First-principles data

DD-r2SCANH predicts that a Se-for-Br substitution (SeBr) (next to 2 Tl) in Tl₃Cs₂Br₅ (C2/m) (1 in 15) has a calculated energy gap between occupied and unoccupied states of 2.538 eV, a total spin magnetic moment of the cell of 1 Bohr magnetons and a maximum site-projected spin moment of 0.367 Bohr magnetons.
r2SCAN+rVV10 predicts that Bi substituting for Sn in Cu2CdSnS2Se2 (Fmm2) (1 in 4) (remark: doubtful: the moment doesn't fit the electron count, so bands are partly filled on this k-mesh) has a calculated energy gap between occupied and unoccupied states of 0.000 eV.
DFT-LDA predicts that AlGa₂In₂Sb₅ (I4̄m2) has a calculated energy gap between occupied and unoccupied states of 0.000 eV.
HSE06 hybrid DFT gives a Ru-for-Be substitution (RuBe) in wurtzite BeO (25% Ru) a calculated energy gap between occupied and unoccupied states of 1.415 eV.
CAM-B3LYP gives a neutral Cd-on-Te antisite (CdTe) (next to 4 Cd) in ZnCd₃S₂Te₂ (P3m1) (32-atom cell) a calculated energy gap between occupied and unoccupied states of 2.364 eV.
r2SCAN+rVV10 gives a neutral Ge vacancy (VGe) (site 5 of 5) in Si₈Ge₅Sn₃ (P3m1) (64-atom cell) (remark: doubtful: the moment doesn't fit the electron count, so bands are partly filled on this k-mesh) a calculated energy gap between occupied and unoccupied states of 0.000 eV.
HISS gives RhZnF₆ (R3̄) a calculated energy gap between occupied and unoccupied states of 3.437 eV and a maximum site-projected spin moment of 0.733 Bohr magnetons.
GFN1-xTB (tight binding) predicts that a neutral Si-on-Ge antisite (SiGe) in SiGe (Pmmn) (32-atom cell) has a calculated energy gap between occupied and unoccupied states of 0.019 eV.
GW (G₀W₀@r2SCAN) gives Bi substituting for Ge in BeCdGeO4 (I-4) (1 in 5) a calculated energy gap between occupied and unoccupied states of 1.374 eV.
HSE06 hybrid DFT predicts that CaRuO4 (I41) has a calculated energy gap between occupied and unoccupied states of 2.047 eV and a maximum site-projected spin moment of 1.149 Bohr magnetons.
r2SCAN meta-GGA predicts that a neutral Ge-on-N antisite (next to 3 Ge and 1 Si) in SnGe4SiN8 (F-43m) (28-atom cell) has a calculated energy gap between occupied and unoccupied states of 0.000 eV.
BEEF-vdW gives the neutral H interstitial (Hᵢ) in Cd₄RbP₂As (R3̄m) (32-atom cell) a calculated energy gap between occupied and unoccupied states of 0.000 eV.
HSE06 hybrid DFT predicts that a Sc-for-Fe substitution (ScFe) in Ga₃Fe (P4₂/mnm) (1 in 8) has a calculated energy gap between occupied and unoccupied states of 0.000 eV.
HSE03 predicts that a neutral Ga vacancy (VGa) (site 2 of 5) in AlGa₅P₅Sb (Pmm2) (24-atom cell) has a calculated energy gap between occupied and unoccupied states of 0.000 eV.
GAM predicts that a neutral Sb vacancy (VSb) in AlRbSbH (R3m) (32-atom cell) (remark: doubtful: the moment doesn't fit the electron count, so bands are partly filled on this k-mesh) has a calculated energy gap between occupied and unoccupied states of 0.000 eV.
DD-r2SCANH predicts that In substituting for Ge in CaB2GeO6 (R-3) (1 in 4) has a calculated energy gap between occupied and unoccupied states of 0.000 eV, a total spin magnetic moment of the cell of 1 Bohr magnetons and a maximum site-projected spin moment of 0.091 Bohr magnetons.
DFT (PBEsol) gives a vanadium-for-Ge substitution in chalcopyrite CdGeP₂ (1 in 8) a calculated energy gap between occupied and unoccupied states of 0.000 eV.
MS1 predicts that a neutral Mn vacancy (VMn) in MnYbSb₂ (P4/nmm) (32-atom cell) (remark: 4f levels left out; 4f moments left out) has a calculated energy gap between occupied and unoccupied states of 0.000 eV.
DFT (PBEsol) predicts that Ge3Ga2Si31 (Fmm2) (far pair) has a calculated energy gap between occupied and unoccupied states of 0.000 eV.
HSE06 hybrid DFT predicts that a neutral Al vacancy (next to 3 As and 1 Sb) in Al6PAs4Sb (Pm) (24-atom cell) has a calculated energy gap between occupied and unoccupied states of 0.000 eV.
HSE06 hybrid DFT predicts that an As-for-Te substitution (AsTe) (site 1 of 2) in Zn₃Mg₃Se₄Te₂ (P3m1) (1 in 6) has a calculated energy gap between occupied and unoccupied states of 0.000 eV.
AM05 gives InAs (P4₂/mnm) a calculated energy gap between occupied and unoccupied states of 0.000 eV.
AM05 gives a Pt-for-In substitution (PtIn) in B1 InN (1 in 16) (remark: doubtful: a missing or small moment may come from starting with too little spin, or none) a calculated energy gap between occupied and unoccupied states of 0.000 eV.
DD-r2SCANH predicts that a neutral S-on-In antisite (SIn) (site 8 of 8) in In₈Te₃Se₃S₂ (Pm) (32-atom cell) has a calculated energy gap between occupied and unoccupied states of 0.773 eV, a total spin magnetic moment of the cell of 1 Bohr magnetons and a maximum site-projected spin moment of 0.469 Bohr magnetons.
N12 gives the neutral Li interstitial (Liᵢ) in Pt₅S₄Se₆ (P3m1) (60-atom cell) a calculated energy gap between occupied and unoccupied states of 0.000 eV.
HSE06 hybrid DFT predicts that Ir substituting for Zn in ZnMoO4 (P2/c) (1 in 4) has a calculated energy gap between occupied and unoccupied states of 0.000 eV.
MS0 gives CuHg2GaSe4 (I-42m) a calculated energy gap between occupied and unoccupied states of 0.000 eV.
HSE06 hybrid DFT predicts that a Rh-for-Ag substitution (RhAg) in alpha-AlAgO₂ (1 in 7) has a calculated energy gap between occupied and unoccupied states of 1.161 eV, a total spin magnetic moment of the cell of 0.000 Bohr magnetons and a maximum site-projected spin moment of 0.000 Bohr magnetons.
vdW-DF2 gives a Fe-for-Si substitution (FeSi) in HP3-SiS₂ (6.25% Fe) a calculated energy gap between occupied and unoccupied states of 0.383 eV.
HSE06 hybrid DFT gives InAgSe₂ (R3̄m) a calculated energy gap between occupied and unoccupied states of 0.195 eV.
BEEF-vdW predicts that TlScTe₂ (R3̄m) has a calculated energy gap between occupied and unoccupied states of 0.129 eV.
HSE06 hybrid DFT gives a Ge-for-Ga substitution (GeGa) (site 2 of 3) in Ga₃InSb₄ (Pm) (1 in 12) a calculated energy gap between occupied and unoccupied states of 0.000 eV.